Relaxed structures from a DFT study of C on B's site in Al7BN8 (Cm)

They can include metastable forms and reference structures, such as a clean host or a free molecule. Learned potentials proposed many of the starting structures, and made any amorphous part.

A periodic cell (Al42B5CN48, charge -3), relaxed in r2SCAN with forces of up to 0.28 eV/Å left:
96
Lattice="9.7657 0 0.0055 4.8829 -9.1373 0.0027 -0.0177 0 -10.5579" pbc="T T T"
Al 4.97 -6.072 -10.544
Al 9.744 -6.123 -10.533
N 12.863 -6.117 -10.508
Al 9.853 -3.065 -10.54
Al 4.86 -3.014 -10.534
N 7.98 -3.02 -10.511
Al 9.668 0.001 -10.533
N 5.447 -7.607 -9.687
N 10.33 -1.53 -9.683
Al 7.315 -7.756 -9.628
Al 12.309 -7.709 -9.572
N 10.398 -7.607 -9.627
Al 2.466 -4.6 -9.633
N 10.345 -4.604 -9.628
N 5.462 -4.533 -9.631
Al 7.349 -4.537 -9.631
N 5.514 -1.528 -9.632
Al 2.434 -1.383 -9.631
Al 7.426 -1.428 -9.575
Al 4.803 -7.666 -7.929
Al 4.913 -4.604 -7.852
Al 9.685 -1.471 -7.926
C 2.24 -0.002 -7.928
N 7.953 -7.76 -7.829
Al 9.879 -7.631 -7.84
N 3.003 -4.599 -7.789
N 7.886 -4.54 -7.786
Al 9.796 -4.532 -7.848
Al 4.996 -1.506 -7.844
N 3.07 -1.377 -7.829
N 12.71 -7.253 -7.704
N 7.825 -1.882 -7.705
Al 7.463 0.001 -7.176
N 0.94 -0.001 -7.136
N 5.507 -6.15 -7.021
Al 7.353 -6.178 -6.967
N 10.541 -6.033 -6.994
B 12.197 -5.997 -6.973
N 5.66 -3.102 -6.995
B 7.315 -3.141 -6.974
Al 2.469 -2.96 -6.97
N 10.389 -2.985 -7.018
N 5.566 0 -6.959
N 12.756 -6.029 -5.372
N 7.873 -3.108 -5.375
N 8.122 0 -5.367
Al 5.172 -9.136 -5.318
Al 4.88 -6.094 -5.291
Al 9.762 -3.044 -5.288
N 8.003 -6.105 -5.227
Al 9.885 -6.087 -5.249
Al 5.002 -3.052 -5.25
N 3.121 -3.033 -5.23
Al 4.887 0.001 -5.217
N 3.12 0 -4.837
Al 7.434 -1.491 -4.451
N 5.512 -7.574 -4.357
N 10.448 -7.606 -4.365
Al 12.317 -7.646 -4.448
N 10.395 -1.562 -4.356
N 5.565 -1.53 -4.369
Al 7.395 -7.566 -4.263
N 5.493 -4.601 -4.346
Al 7.375 -4.609 -4.336
Al 2.493 -4.53 -4.338
N 10.376 -4.537 -4.343
Al 2.513 -1.572 -4.266
N 12.814 -7.728 -2.593
Al 4.954 -7.627 -2.585
Al 9.84 -7.595 -2.603
Al 4.954 -4.558 -2.565
Al 9.837 -4.577 -2.562
Al 4.956 -1.542 -2.606
Al 9.838 -1.509 -2.583
N 7.932 -1.413 -2.596
N 7.925 -4.674 -2.495
N 3.042 -4.465 -2.497
N 3.035 -1.732 -2.452
N 7.92 -7.404 -2.449
N 5.691 0 -1.802
B 7.345 -0.001 -1.816
N 5.697 -6.083 -1.731
B 7.356 -6.1 -1.661
N 10.426 -6.096 -1.704
Al 12.27 -6.125 -1.689
N 10.58 -3.051 -1.728
B 2.474 -3.039 -1.665
N 5.542 -3.04 -1.705
Al 7.385 -3.015 -1.69
N 0.671 0 -1.72
Al 2.522 0.001 -1.745
N 7.826 -0.001 -0.342
N 7.856 -6.098 -0.091
N 2.972 -3.039 -0.094
N 3.201 0 -0.063
Al 9.945 -9.135 -0.007

A periodic cell (Al42B5CN48, charge -2, atomic moments summing to 0.4 μB), relaxed in r2SCAN with forces of up to 0.25 eV/Å left:
96
Lattice="9.7657 0 0.0055 4.8829 -9.1373 0.0027 -0.0177 0 -10.5579" pbc="T T T"
Al 4.971 -6.068 -10.55
Al 9.732 -6.117 -10.537
N 12.862 -6.095 -10.518
Al 9.855 -3.069 -10.546
Al 4.849 -3.019 -10.54
N 7.98 -3.041 -10.522
N 5.433 -7.611 -9.686
N 10.316 -1.525 -9.682
Al 7.309 -7.754 -9.639
N 10.388 -7.604 -9.625
Al 12.278 -7.639 -9.614
Al 2.464 -4.589 -9.637
N 10.345 -4.604 -9.629
N 5.463 -4.532 -9.633
Al 7.347 -4.548 -9.635
N 5.503 -1.532 -9.629
Al 7.394 -1.499 -9.617
Al 2.427 -1.384 -9.642
Al 4.852 -7.629 -7.919
Al 4.922 -4.591 -7.855
Al 9.806 -4.546 -7.851
Al 9.735 -1.509 -7.915
C 2.226 -0.003 -7.933
N 7.935 -7.758 -7.836
Al 9.854 -7.637 -7.841
N 3.009 -4.63 -7.792
N 7.893 -4.508 -7.79
Al 4.972 -1.499 -7.843
N 3.053 -1.379 -7.835
N 12.737 -7.344 -7.742
N 7.853 -1.795 -7.746
N 0.914 0 -7.145
Al 7.425 -0.001 -7.077
Al 7.36 -6.159 -6.966
N 5.515 -6.131 -7.018
N 10.555 -6.059 -7.002
B 12.201 -6.038 -6.983
N 5.672 -3.077 -7.005
B 7.318 -3.101 -6.986
Al 2.477 -2.979 -6.968
N 10.399 -3.006 -7.014
N 5.55 0.001 -6.951
N 12.756 -6.054 -5.388
N 7.873 -3.084 -5.392
Al 4.883 -6.091 -5.289
Al 9.765 -3.046 -5.285
Al 0.295 0.001 -5.309
N 8.12 0 -5.331
N 8.013 -6.101 -5.235
Al 9.894 -6.095 -5.247
N 3.131 -3.037 -5.237
Al 5.011 -3.042 -5.25
Al 4.874 0 -5.202
N 3.104 0 -4.849
N 5.511 -7.57 -4.358
N 10.449 -7.612 -4.354
Al 12.317 -7.65 -4.414
N 5.498 -4.596 -4.355
Al 7.381 -4.603 -4.35
Al 2.498 -4.535 -4.352
N 10.381 -4.54 -4.352
N 10.394 -1.566 -4.355
N 5.567 -1.524 -4.357
Al 7.435 -1.489 -4.417
Al 7.397 -7.561 -4.266
Al 2.515 -1.577 -4.268
N 12.816 -7.734 -2.557
Al 4.958 -7.623 -2.585
Al 9.841 -7.593 -2.594
Al 4.956 -4.556 -2.574
Al 9.838 -4.579 -2.571
Al 4.959 -1.543 -2.596
Al 9.843 -1.514 -2.582
N 7.935 -1.405 -2.559
N 7.921 -7.406 -2.45
N 7.926 -4.673 -2.508
N 3.044 -4.465 -2.509
N 3.038 -1.732 -2.454
N 10.584 -9.136 -1.776
Al 2.524 -0.001 -1.756
B 7.342 -0.001 -1.776
N 5.556 -9.136 -1.726
N 5.698 -6.082 -1.734
B 7.353 -6.102 -1.67
N 10.425 -6.092 -1.7
Al 12.266 -6.109 -1.696
N 10.581 -3.054 -1.731
B 2.471 -3.037 -1.673
N 5.541 -3.044 -1.703
Al 7.383 -3.03 -1.699
N 7.837 -0.001 -0.251
N 7.847 -6.103 -0.092
N 2.965 -3.035 -0.094
N 3.192 0 -0.066
Al 9.927 -9.136 -0.001
Al 9.715 0.001 -0.001

A periodic cell (Al42B5CN48, charge -2, atomic moments summing to 0.5 μB), relaxed in r2SCAN with forces of up to 0.17 eV/Å left:
96
Lattice="9.7657 0 0.0055 4.8829 -9.1373 0.0027 -0.0177 0 -10.5579" pbc="T T T"
Al 4.95 -6.015 -10.553
Al 9.89 -9.108 -10.546
Al 9.73 -6.054 -10.544
N 12.847 -6.046 -10.527
Al 4.762 -2.957 -10.498
N 8.025 -3.03 -10.533
Al 9.917 -3.017 -10.546
N 5.42 -7.564 -9.684
Al 7.302 -7.615 -9.708
Al 12.214 -7.548 -9.653
N 5.586 -1.481 -9.686
Al 7.418 -1.518 -9.673
N 10.338 -7.559 -9.628
N 10.358 -4.562 -9.625
Al 2.483 -4.507 -9.628
N 5.444 -4.486 -9.629
Al 7.332 -4.493 -9.628
N 10.333 -1.461 -9.641
Al 2.463 -1.309 -9.424
N 3.421 -2.325 -8.248
Al 9.745 -7.659 -7.854
N 7.8 -7.616 -7.874
Al 4.838 -7.498 -7.913
Al 9.829 -4.552 -7.853
Al 4.838 -4.478 -7.865
Al 5.036 -1.623 -7.91
Al 9.793 -1.503 -7.874
C 7.006 -8.937 -7.844
N 12.716 -7.527 -7.805
N 2.939 -4.88 -7.753
N 7.923 -4.42 -7.786
N 7.903 -1.637 -7.794
N 5.654 -9.009 -7.141
N 10.507 -6.125 -7.011
B 12.168 -6.142 -7.023
N 5.475 -6.027 -7.013
Al 7.312 -6.032 -6.965
Al 2.505 -3.195 -6.996
N 5.787 -3.07 -6.97
B 7.349 -3.072 -6.969
N 10.43 -3.008 -7.005
N 5.44 -0.046 -6.984
Al 7.32 -0.017 -6.975
N 12.727 -6.112 -5.39
N 7.904 -3.042 -5.381
Al 5.113 -9.091 -5.298
N 12.941 -9.128 -5.277
Al 4.856 -6.06 -5.281
Al 9.869 -6.098 -5.252
N 3.138 -3.054 -5.262
Al 5.025 -3.025 -5.251
Al 9.784 -3.03 -5.277
N 7.988 -6.076 -5.242
Al 4.828 -0.007 -5.207
N 7.94 -9.12 -4.909
Al 12.276 -7.647 -4.364
N 5.487 -7.542 -4.352
Al 2.497 -4.556 -4.375
N 5.5 -4.573 -4.35
Al 7.376 -4.577 -4.352
N 10.379 -4.54 -4.368
Al 7.415 -1.478 -4.369
N 10.38 -1.529 -4.374
N 10.409 -7.617 -4.347
Al 7.378 -7.55 -4.275
Al 2.506 -1.566 -4.308
N 5.548 -1.508 -4.34
Al 4.957 -7.594 -2.575
Al 9.827 -7.575 -2.581
Al 9.834 -4.554 -2.583
N 3.045 -4.482 -2.567
Al 4.944 -4.524 -2.573
Al 4.952 -1.527 -2.575
Al 9.839 -1.488 -2.59
N 12.807 -7.73 -2.512
N 7.919 -4.65 -2.52
N 3.031 -1.697 -2.485
N 7.929 -1.372 -2.515
N 7.91 -7.401 -2.444
N 10.561 -3.023 -1.763
N 5.557 -9.114 -1.73
N 10.585 -9.107 -1.748
B 12.226 -9.105 -1.728
N 5.691 -6.052 -1.733
B 7.341 -6.063 -1.692
N 10.414 -6.065 -1.706
Al 12.257 -6.066 -1.705
B 2.458 -3.005 -1.692
N 5.528 -3.023 -1.679
Al 7.37 -3.018 -1.685
Al 2.522 -0.005 -1.72
N 2.914 -3.038 -0.227
N 12.758 -9.089 -0.141
N 7.843 -6.033 -0.115
Al 4.879 -9.098 -0.014
N 8.046 -9.102 0.002

A periodic cell (Al42B5CN48, charge -3), relaxed in r2SCAN with forces of up to 0.18 eV/Å left:
96
Lattice="9.7657 0 0.0055 4.8829 -9.1373 0.0027 -0.0177 0 -10.5579" pbc="T T T"
Al -0.005 -0.007 -10.551
N 8.063 -9.132 -10.545
Al 9.633 -6.156 -10.451
Al 5.068 -6.088 -10.529
N 12.933 -6.069 -10.508
N 7.972 -3.072 -10.52
Al 9.84 -3.101 -10.542
Al 4.848 -3.033 -10.522
Al 5.029 -0.002 -10.53
N 10.493 -7.631 -9.664
N 10.27 -1.558 -9.684
N 5.469 -7.641 -9.622
Al 12.324 -7.583 -9.648
Al 2.469 -4.593 -9.614
Al 7.386 -4.618 -9.606
N 10.351 -4.617 -9.618
N 5.488 -4.534 -9.613
Al 7.363 -1.563 -9.638
N 5.492 -1.542 -9.612
Al 2.385 -1.414 -9.598
Al 7.362 -7.869 -9.317
N 8.362 -6.662 -8.328
Al 4.935 -7.616 -7.854
Al 9.918 -7.485 -7.897
Al 9.731 -4.631 -7.859
Al 9.755 -1.585 -7.897
C 2.181 -0.157 -7.893
N 12.808 -7.466 -7.771
N 3.063 -4.696 -7.766
Al 4.968 -4.553 -7.84
N 7.849 -1.582 -7.789
N 3.004 -1.529 -7.83
Al 4.89 -1.451 -7.833
N 7.838 -4.209 -7.727
N 0.766 -0.085 -7.129
N 10.348 -9.051 -6.96
Al 12.229 -9.089 -6.958
N 5.571 -6.098 -6.993
N 10.688 -6.039 -6.954
B 12.252 -6.038 -6.958
Al 7.413 -5.913 -7.005
Al 2.458 -3.069 -6.956
N 10.38 -3.077 -6.998
N 5.654 -2.984 -6.992
B 7.306 -2.956 -7.016
N 12.805 -6.068 -5.357
N 7.87 -2.991 -5.371
N 12.952 -9.114 -5.253
Al 4.921 -6.078 -5.267
N 8.04 -6.063 -5.266
Al 9.762 -3.04 -5.269
Al 0.247 -0.007 -5.304
Al 9.732 -9.103 -5.189
Al 9.929 -6.08 -5.238
N 3.121 -3.04 -5.218
Al 5.001 -3.007 -5.242
N 7.974 -9.133 -4.849
N 5.516 -7.574 -4.358
N 5.515 -4.565 -4.359
Al 7.399 -4.55 -4.375
N 10.448 -7.593 -4.318
Al 12.313 -7.628 -4.346
Al 7.408 -7.546 -4.293
Al 2.512 -4.535 -4.331
N 10.4 -4.532 -4.333
Al 2.511 -1.563 -4.255
N 10.387 -1.556 -4.335
N 5.548 -1.493 -4.33
Al 7.415 -1.462 -4.347
Al 4.973 -7.614 -2.577
Al 9.848 -7.572 -2.551
Al 4.963 -4.551 -2.572
N 7.942 -4.614 -2.574
Al 9.842 -4.581 -2.554
Al 4.954 -1.527 -2.564
Al 9.858 -1.508 -2.556
N 12.829 -7.733 -2.495
N 7.929 -7.402 -2.475
N 3.055 -4.464 -2.501
N 7.943 -1.377 -2.495
N 3.038 -1.704 -2.427
N 5.69 -6.077 -1.757
N 5.574 -9.123 -1.711
Al 7.425 -9.094 -1.689
N 10.605 -9.132 -1.735
B 7.358 -6.097 -1.689
N 10.426 -6.08 -1.651
Al 12.268 -6.087 -1.656
B 2.473 -3.022 -1.656
N 5.542 -3.039 -1.692
Al 7.386 -3.045 -1.692
N 10.585 -3.05 -1.718
B 7.36 0 -1.713
N 7.808 -6.037 -0.248
N 2.962 -3.045 -0.095
N 7.892 -0.011 -0.131

A periodic cell (Al42B5CN48, charge -1), relaxed in r2SCAN with forces of up to 0.11 eV/Å left:
96
Lattice="9.7657 0 0.0055 4.8829 -9.1373 0.0027 -0.0177 0 -10.5579" pbc="T T T"
Al 9.909 -9.114 -10.537
Al 5.029 -6.071 -10.536
Al 9.71 -6.124 -10.515
N 12.914 -6.065 -10.51
Al 9.856 -3.081 -10.54
Al 4.861 -3.037 -10.532
N 7.986 -3.044 -10.512
N 10.461 -7.599 -9.652
N 10.321 -1.523 -9.667
Al 2.442 -1.45 -9.736
N 5.459 -7.632 -9.645
Al 12.303 -7.575 -9.648
Al 2.468 -4.599 -9.615
Al 7.37 -4.561 -9.617
N 10.343 -4.606 -9.604
N 5.488 -4.529 -9.613
N 5.465 -1.528 -9.612
Al 7.343 -1.542 -9.648
Al 7.358 -7.714 -9.544
N 8.181 -7.106 -8.059
Al 4.948 -7.567 -7.877
Al 9.91 -7.514 -7.873
Al 9.728 -1.62 -7.906
C 2.065 -0.274 -7.911
N 12.816 -7.471 -7.779
N 3.048 -4.665 -7.774
Al 9.783 -4.588 -7.831
Al 4.955 -4.549 -7.841
N 7.87 -4.287 -7.75
N 7.863 -1.586 -7.798
N 2.914 -1.43 -7.807
Al 4.919 -1.445 -7.839
N 0.871 -0.087 -7.138
N 10.368 -9.076 -6.953
Al 12.237 -9.09 -6.952
N 5.554 -6.076 -6.984
Al 7.402 -5.957 -6.961
N 10.667 -6.037 -6.964
N 10.39 -3.052 -6.984
N 5.651 -2.987 -7.001
B 7.318 -2.995 -6.991
B 12.243 -6.038 -6.947
Al 2.457 -3.076 -6.914
N 12.791 -6.06 -5.37
N 7.864 -3.006 -5.389
N 12.986 -9.116 -5.266
Al 4.908 -6.067 -5.263
Al 9.757 -3.042 -5.253
Al 0.268 -0.014 -5.261
Al 9.734 -9.102 -5.184
Al 9.919 -6.08 -5.234
N 8.037 -6.047 -5.227
N 3.137 -3.029 -5.214
Al 5.018 -3.008 -5.23
N 7.957 -9.123 -4.885
N 5.517 -7.566 -4.362
Al 12.322 -7.628 -4.355
Al 7.42 -1.457 -4.356
N 10.455 -7.597 -4.329
Al 7.411 -7.533 -4.285
N 5.513 -4.564 -4.345
Al 7.394 -4.558 -4.342
Al 2.511 -4.529 -4.331
N 10.398 -4.529 -4.334
Al 2.519 -1.559 -4.253
N 10.394 -1.567 -4.33
N 5.554 -1.487 -4.332
Al 4.976 -7.607 -2.577
Al 9.858 -7.573 -2.568
Al 9.845 -4.572 -2.558
Al 4.969 -4.543 -2.563
Al 4.966 -1.524 -2.567
Al 9.854 -1.507 -2.557
N 12.831 -7.728 -2.499
N 7.938 -7.397 -2.462
N 7.939 -4.638 -2.518
N 3.054 -4.443 -2.497
N 7.943 -1.376 -2.502
N 3.047 -1.706 -2.433
N 5.574 -9.123 -1.722
Al 7.423 -9.1 -1.732
N 10.606 -9.123 -1.737
B 12.237 -9.129 -1.718
N 5.708 -6.071 -1.739
B 7.367 -6.085 -1.673
N 10.439 -6.072 -1.677
Al 12.279 -6.083 -1.671
B 2.476 -3.04 -1.688
N 5.55 -3.032 -1.689
Al 7.39 -3.028 -1.688
N 10.596 -3.045 -1.715
N 7.838 -6.078 -0.151
N 2.978 -3.053 -0.081
N 7.88 -0.004 -0.128
Al 4.882 -9.13 -0.014
N 8.067 -9.121 -0.015

A periodic cell (Al105B14CN120, charge -3), relaxed in r2SCAN with forces of up to 0.16 eV/Å left:
240
Lattice="9.7746 -9.1373 5.2844 -9.7746 -9.1373 -5.2844 4.8652 -9.1373 -10.5552" pbc="T T T"
N -1.449 -15.79 -13.641
C -2.72 -18.455 -13.184
Al 0.046 -22.831 -13.123
N -1.885 -19.831 -13.132
Al 0.004 -19.741 -13.122
Al -4.853 -16.747 -13.145
Al -0.044 -13.754 -13.148
N 0.8 -21.294 -12.284
N 0.553 -18.197 -12.258
N -4.218 -15.237 -12.28
N 0.902 -15.179 -12.253
Al -2.375 -15.047 -12.287
N 2.984 -21.317 -10.675
N 3.005 -15.221 -10.658
Al -4.881 -15.222 -10.564
Al -0.033 -12.175 -10.57
N 3.077 -12.208 -10.562
N -1.93 -12.131 -10.634
N 3.145 -24.357 -10.539
Al 0.106 -21.304 -10.527
Al -0.072 -18.25 -10.485
N 3.113 -18.265 -10.539
N -1.76 -15.203 -10.54
Al 0.124 -15.222 -10.539
N -1.825 -18.27 -10.086
Al 2.475 -10.702 -9.673
N 5.363 -10.69 -9.703
N 5.459 -25.92 -9.623
Al 2.499 -22.872 -9.647
N 5.5 -22.825 -9.621
N 0.634 -19.784 -9.628
Al 2.489 -19.764 -9.648
N 5.475 -19.814 -9.626
Al 2.49 -16.77 -9.643
N -4.282 -16.705 -9.635
Al -2.393 -16.67 -9.559
N 0.636 -16.735 -9.616
N 5.488 -16.732 -9.628
N -4.28 -13.712 -9.637
Al -2.394 -13.705 -9.637
N 0.587 -13.666 -9.63
Al 2.465 -13.682 -9.649
N 5.479 -13.733 -9.634
N 0.594 -10.677 -9.649
Al 4.964 -22.843 -7.852
Al 0.053 -19.814 -7.862
Al 9.808 -19.808 -7.855
Al 0.044 -16.721 -7.861
Al 9.828 -16.727 -7.85
Al -4.816 -13.679 -7.853
Al 0.049 -13.707 -7.855
Al 4.931 -13.7 -7.86
Al 4.882 -10.715 -7.911
Al 0.075 -10.641 -7.866
N 3.04 -22.958 -7.797
Al 4.934 -19.761 -7.847
N 7.899 -19.83 -7.794
N 3.022 -19.657 -7.796
N 3.028 -16.872 -7.797
Al 4.94 -16.751 -7.85
N 7.912 -16.603 -7.79
N 7.903 -13.851 -7.775
N -1.863 -13.797 -7.786
N 3.015 -13.587 -7.812
N -6.751 -10.766 -7.809
N 2.976 -10.825 -7.821
Al -4.836 -10.65 -7.849
N -1.843 -10.518 -7.795
N 3.016 -7.47 -7.794
N 7.843 -22.479 -7.717
N -1.872 -16.529 -7.708
N 5.636 -9.212 -7.12
N 0.655 -21.322 -6.984
Al 2.496 -21.314 -6.978
N 5.654 -21.274 -6.996
N 10.385 -21.335 -7.011
B 7.315 -21.246 -7.002
N 0.794 -18.267 -7.02
B 2.436 -18.271 -7.004
N 5.525 -18.251 -6.977
N 10.566 -18.267 -7.014
Al 7.367 -18.23 -6.965
N -4.085 -15.212 -7.001
B -2.436 -15.223 -6.965
N 0.642 -15.215 -6.985
Al 2.48 -15.224 -6.989
N 5.691 -15.224 -7.008
B 7.337 -15.215 -7
N 10.421 -15.214 -6.985
B -7.327 -12.167 -6.987
N -4.24 -12.162 -6.984
Al -2.397 -12.156 -6.971
N 0.796 -12.179 -7.014
B 2.428 -12.171 -7.014
N 5.505 -12.194 -6.995
N -4.046 -9.134 -7.022
B -2.42 -9.135 -6.999
N 0.679 -9.134 -6.999
Al 2.528 -9.148 -6.988
Al 7.347 -12.212 -6.95
N 2.961 -18.268 -5.407
N 12.716 -18.266 -5.405
N -1.927 -15.199 -5.357
N 7.861 -15.224 -5.383
N -6.826 -12.161 -5.436
N 2.967 -12.173 -5.421
N -1.861 -9.15 -5.409
N 2.991 -6.084 -5.404
Al 0.104 -18.272 -5.264
Al 4.862 -18.257 -5.263
Al 9.888 -18.262 -5.251
Al 14.618 -18.268 -5.267
Al -0.027 -15.214 -5.271
N 3.12 -15.221 -5.269
Al 9.76 -15.216 -5.266
Al 0.121 -12.168 -5.255
Al 4.869 -12.188 -5.272
Al -4.931 -12.141 -5.267
Al 5.145 -9.153 -5.288
N -6.591 -9.14 -5.288
Al -4.74 -9.136 -5.26
Al 0.023 -9.14 -5.282
N 3.199 -9.139 -5.272
Al 0.146 -6.09 -5.257
N 3.124 -21.305 -5.247
Al 5.001 -21.296 -5.244
N 8.009 -18.248 -5.239
Al 4.999 -15.222 -5.248
N -1.756 -12.165 -5.245
N 8.002 -12.193 -5.219
N 0.596 -19.816 -4.359
Al 2.478 -19.817 -4.358
Al -2.404 -16.775 -4.365
N 0.592 -16.723 -4.373
Al 2.475 -16.712 -4.379
N 10.383 -16.715 -4.352
Al 12.271 -16.704 -4.365
N -4.301 -13.655 -4.353
N 0.601 -13.717 -4.368
Al 2.483 -13.715 -4.39
Al -2.416 -13.644 -4.353
Al -2.394 -10.674 -4.355
Al 2.525 -10.617 -4.368
Al 2.538 -7.653 -4.378
N -4.163 -7.627 -4.402
Al -2.34 -7.596 -4.381
N 0.646 -7.642 -4.362
N 0.634 -4.545 -4.363
Al 2.508 -4.534 -4.366
N 5.483 -19.749 -4.341
Al 7.368 -19.736 -4.342
N 5.491 -16.764 -4.345
Al 7.371 -16.765 -4.343
N 5.492 -13.686 -4.345
Al 7.369 -13.682 -4.335
N 10.386 -13.724 -4.347
N -4.259 -10.676 -4.339
N 5.489 -10.715 -4.335
Al -7.39 -10.555 -4.346
N 0.633 -10.63 -4.35
Al 7.38 -10.725 -4.248
Al -7.296 -7.888 -4.057
Al 0.058 -16.758 -2.589
Al 9.851 -16.757 -2.569
Al 4.943 -16.729 -2.558
N 3.028 -16.628 -2.571
N 3.037 -13.769 -2.593
Al 0.062 -13.681 -2.588
Al 4.942 -13.726 -2.555
Al 9.837 -13.695 -2.567
Al 0.072 -10.661 -2.572
Al 4.953 -10.656 -2.563
Al 0.087 -7.607 -2.582
Al 4.959 -7.618 -2.577
Al -4.753 -7.485 -2.641
Al 0.082 -4.583 -2.594
N -1.861 -16.873 -2.526
N 7.933 -16.87 -2.506
N -1.858 -13.556 -2.52
N 7.924 -13.607 -2.496
N -1.852 -10.759 -2.51
N 3.038 -10.523 -2.507
N 3.047 -7.734 -2.518
N -1.819 -7.498 -2.523
N -1.819 -4.689 -2.525
N 3.047 -4.446 -2.528
N 7.912 -10.868 -2.413
N 0.776 -15.219 -1.784
N 0.812 -3.05 -1.76
N 0.65 -18.263 -1.716
Al 2.5 -18.234 -1.688
Al -2.372 -15.215 -1.7
B 2.449 -15.215 -1.735
N 5.522 -15.233 -1.672
Al 7.359 -15.235 -1.669
N 10.6 -15.224 -1.73
B 12.227 -15.226 -1.717
B -2.434 -12.167 -1.712
N 0.657 -12.176 -1.714
Al 2.504 -12.191 -1.692
N 5.696 -12.191 -1.709
B 7.342 -12.18 -1.668
Al -2.438 -9.109 -1.701
N 0.833 -9.134 -1.73
B 2.462 -9.141 -1.714
N 5.55 -9.132 -1.718
Al 7.393 -9.133 -1.723
B -2.408 -6.052 -1.694
N 0.671 -6.092 -1.718
Al 2.511 -6.084 -1.704
Al -2.418 -3.06 -1.729
N 2.915 -15.185 -0.307
N 7.861 -12.206 -0.069
N 2.985 -9.133 -0.118
Al 0.203 -15.239 0.013
N 8.055 -15.225 0.036
Al 0.024 -12.196 0.014
N 3.119 -12.199 0.046
Al 4.992 -12.206 0.042
Al 9.759 -12.189 0.016
Al 0.125 -9.136 0.019
Al 4.883 -9.138 0
N 8.002 -9.133 0.027
Al 0.019 -6.094 0.004
N 3.124 -6.075 0.034
Al 5 -6.071 0.034
Al 0.088 -3.084 -0.021
Al 4.754 -15.293 0.082
Al 2.543 -13.784 0.946
Al 7.349 -13.764 0.935
N 5.475 -13.749 0.931
Al 2.496 -10.699 0.924
N 5.491 -10.636 0.922
Al 7.371 -10.633 0.919
Al 2.503 -7.577 0.918
N 5.487 -7.63 0.922
Al 2.494 -4.56 0.919
Al 9.838 -10.641 2.71
N 7.916 -10.532 2.764
B 7.33 -9.131 3.564
